Calculated properties

At the RPBE level, Ga₄AsN₃ (#215) shows an enthalpy of mixing ΔH_mix from the F4̄3m end members GaN and GaAs of 282 meV atom⁻¹.